Computed values

DFT (PBEsol) run on ruthenium aluminide (space group Pm3̄m), step (edge ∥ [011]) on the (100) surface (Al termination), vicinal (3 1̄ 1), 6.3 Å terraces, step height one layer, no reconstruction, stoichiometric, lowest-energy PBEsol edge termination at mid-range μ, minimum edge CN = 6 on Al, for Al with CN = 13 within 3.09 Å finished: outward displacement from the bulk position normal to the vicinal surface = -0.05 Å, average bond length change relative to bulk = -0.9 %
DFT (PBEsol) run on copper (space group Fm3̄m), [11̄2] step on the (110) surface, unreconstructed monatomic step, vicinal (11 9 1̄) surface, terrace width 10.3 Å, Cu atom with coordination number 8 (cutoff 3.03 Å) finished: outward displacement from the bulk position normal to the vicinal surface = -0.04 Å, average bond length change relative to bulk = -1.1 %, centre of the occupied d band (εd − EF) = -2.47 eV
DFT (PBEsol) run on nickel monoaluminide (space group Pm3̄m), [11̄1] step on the (110) surface, unreconstructed monatomic step, vicinal (4 3 1̄) surface, terrace width 8.2 Å, Al atom with coordination number 8 (cutoff 2.98 Å) finished: outward displacement from the bulk position normal to the vicinal surface = -0.07 Å, average bond length change relative to bulk = -0.8 %
DFT (PBEsol) run on cobalt disilicide, B-steps, running along a close-packed direction with triangular microfacets, on the (111) surface, fluorite structure, unreconstructed, terrace ending in a whole Si-Co-Si layer, one layer high, from the vicinal (221) surface with terraces 10.8 Å wide, lowest-energy edge termination in PBEsol at midway chemical potentials, whose least coordinated atom is Co with 6 neighbours, stoichiometric, mean over the Si atoms with 6 neighbours within 2.76 Å finished: outward displacement from the bulk position normal to the vicinal surface = -0.12 Å, average bond length change relative to bulk = -1.9 %